1. Heusler InCu₂Zr, P = 2 GPa: PBEsol average DOS within approximately ±0.2 eV of the Fermi level 0.325 states/eV per atom, average vF 6.955 10⁵ m/s, shear modulus (VRH average) 58.78 GPa, Hill Young's modulus EH 155.0 GPa, elastic tensor component C11 188.9 GPa, elastic tensor component C12 119.0 GPa
2. hexagonal Al₃Pd₂CuZr₃ (space group P-62m): optB88-vdW average DOS within approximately ±0.2 eV of the Fermi level 0.550 states/eV per atom